IrRhNiAl3 (space group P4mm) by GGA-PBEsol → formation energy -0.90 eV/atom